Calculated properties

r2SCAN+rVV10 shifted to the HSE06 gap gives Ag2 Rb2 Se4 U1 in C2/m, #12 a n(0) of 2.36, an electronic contribution to the dielectric constant of 5.56, a refractive index at 589 nm of 2.55, a long-wavelength refractive-index anisotropy of 0.186, a double refraction for 589 nm light of 0.291 and a photon energy hν at the 1 per micron onset of direct absorption of 2.49 eV.
r2SCAN shifted to the HSE06 gap gives As1 Ho1 O1 Zn1 in P4/nmm, #129 a n(0) of 3.03, an electronic contribution to the dielectric constant of 9.18, a refractive index at 589 nm of 3.41, a long-wavelength refractive-index anisotropy of 0.169, a double refraction for 589 nm light of 0.334 and a photon energy hν at the 1 per micron onset of direct absorption of 2.41 eV.
r2SCAN+U shifted to the HSE06 gap gives Na3V(SO4)3 in P-1 a n(0) of 1.61, an electronic contribution to the dielectric constant of 2.60, a refractive index at 589 nm of 1.63, a long-wavelength refractive-index anisotropy of 0.021, a double refraction for 589 nm light of 0.030 and an Abbe number V_d of 39.
r2SCAN+rVV10 shifted to the HSE06 gap gives C10H18CuN2O8 in P2_1/c, #14 a n(0) of 1.66, an electronic contribution to the dielectric constant of 2.75, a refractive index at 589 nm of 1.69, a long-wavelength refractive-index anisotropy of 0.216, a double refraction for 589 nm light of 0.260 and an Abbe number V_d of 24.
r2SCAN+rVV10 shifted to the HSE06 gap gives Cl2 F2 Ta1 in Immm, #71 a n(0) of 1.97, an electronic contribution to the dielectric constant of 3.88, a refractive index at 589 nm of 2.05, a long-wavelength refractive-index anisotropy of 0.471, a double refraction for 589 nm light of 0.590 and an Abbe number V_d of 16.
r2SCAN shifted to the HSE06 gap gives Ca2MgO3 in P-3m1 a n(0) of 1.82, an electronic contribution to the dielectric constant of 3.30, a refractive index at 589 nm of 1.84, a long-wavelength refractive-index anisotropy of 0.003, a double refraction for 589 nm light of 0.004 and an Abbe number V_d of 44.
r2SCAN+rVV10 shifted to the HSE06 gap gives Be1 Cu2 Ge1 Te4 in I-4, #82 a n(0) of 3.47, an electronic contribution to the dielectric constant of 12.0, a refractive index at 589 nm of 2.94, a long-wavelength refractive-index anisotropy of 0.018, a double refraction for 589 nm light of 0.084 and a photon energy hν at the 1 per micron onset of direct absorption of 1.08 eV.
r2SCAN+rVV10 shifted to the HSE06 gap gives RbCdPuTe3 in Cmcm a n(0) of 2.46, an electronic contribution to the dielectric constant of 6.03, a refractive index at 589 nm of 2.75, a long-wavelength refractive-index anisotropy of 0.169, a double refraction for 589 nm light of 0.378 and a photon energy hν at the 1 per micron onset of direct absorption of 2.20 eV.
r2SCAN+U shifted to the HSE06 gap predicts that RbVP2O7 in P21/c has a n(0) of 1.65, an electronic contribution to the dielectric constant of 2.72, a refractive index at 589 nm of 1.67, a long-wavelength refractive-index anisotropy of 0.049, a double refraction for 589 nm light of 0.057 and an Abbe number V_d of 37.
r2SCAN shifted to the HSE06 gap predicts that Cu1 Pb1 S3 Y1 in Pnma, #62 has a n(0) of 2.83, an electronic contribution to the dielectric constant of 8.02, a refractive index at 589 nm of 3.11, a long-wavelength refractive-index anisotropy of 0.079, a double refraction for 589 nm light of 0.102 and a photon energy hν at the 1 per micron onset of direct absorption of 2.65 eV.
r2SCAN shifted to the HSE06 gap gives Zr4O5N2 in P1 a n(0) of 2.36, an electronic contribution to the dielectric constant of 5.57, a refractive index at 589 nm of 2.44, a long-wavelength refractive-index anisotropy of 0.050, a double refraction for 589 nm light of 0.061 and an Abbe number V_d of 24.
r2SCAN+rVV10 shifted to the HSE06 gap predicts that Cd2 Hg2 Mg1 Se5 in I-4m2, #119 has a n(0) of 2.70, an electronic contribution to the dielectric constant of 7.31, a refractive index at 589 nm of 2.73, a long-wavelength refractive-index anisotropy of 0.048, a double refraction for 589 nm light of 0.153 and a photon energy hν at the 1 per micron onset of direct absorption of 1.01 eV.
r2SCAN shifted to the HSE06 gap predicts that Ge2 H1 N3 in Cmc2_1, #36 has a n(0) of 1.98, an electronic contribution to the dielectric constant of 3.92, a refractive index at 589 nm of 2.02, a long-wavelength refractive-index anisotropy of 0.029, a double refraction for 589 nm light of 0.030 and an Abbe number V_d of 37.
r2SCAN+U shifted to the HSE06 gap predicts that TlSr2FeO5 in Cmc21 has a n(0) of 2.10, an electronic contribution to the dielectric constant of 4.42, a refractive index at 589 nm of 2.20, a long-wavelength refractive-index anisotropy of 0.099, a double refraction for 589 nm light of 0.105 and a photon energy hν at the 1 per micron onset of direct absorption of 2.95 eV.
r2SCAN+U shifted to the HSE06 gap predicts that Ba1 Co2 F8 Ni1 in P-1, #2 has a n(0) of 1.53, an electronic contribution to the dielectric constant of 2.34, a refractive index at 589 nm of 1.54, a long-wavelength refractive-index anisotropy of 0.036, a double refraction for 589 nm light of 0.038 and an Abbe number V_d of 62.
r2SCAN shifted to the HSE06 gap gives Cs3NaHg2H8 in P-3m1 a n(0) of 1.84, an electronic contribution to the dielectric constant of 3.40, a refractive index at 589 nm of 1.91, a long-wavelength refractive-index anisotropy of 0.006, a double refraction for 589 nm light of 0.010 and an Abbe number V_d of 18.